Computed values

trigonal Ti3Mn8Al (P3m1) was studied in r2SCAN+SOC, where its mean density of states in a window of roughly ±0.4 eV centred on EF equals 1.054 states/eV per atom.

Within DFT-LDA, monoclinic LaO2(010) surface (C2/m) (film thickness 8.2 Å) is found to have an IP of 3.80 eV.

Within HSE06 hybrid DFT, tetragonal Ta3Ge2 (P4/mbm) is found to have a mean density of states in a window of roughly ±0.4 eV centred on EF of 0.403 states/eV per atom.

cubic MnRu2As(110) surface (Fm-3m) (film thickness 8.4 Å) was studied in DFT-LDA, where its work function equals 4.90 eV.